Simulation summary

At the HSE06 without spin-orbit coupling, averaged at 300 K, over all directions level, KPd2O3 (R-3m) (carriers: holes) shows a mean hole mass in HSE06 without spin-orbit coupling of 2.37 mₑ.